compound, method, remark, nearest-neighbor distance from adsorbate Al to surface Al [Å], smallest bond length between C of the adsorbate and Al of the surface [Å], longest Al–C bond in the adsorbed species [Å], maximum C-C bond length within the adsorbate [Å]
Al(CH3CH(CH2)CH3)2(CH2CHCH2) adsorbed on Al-terminated Ni2Al3(10-11), rev-vdW-DF2, "some starts fell apart, so it may be short-lived", 2.74, 2.04, 2.31, 1.55